Mg2HfZrN4 in P2/m, Y substituting for Zr, 1 in 4 by GGA-PBEsol -> ΔE_sub 2.14 eV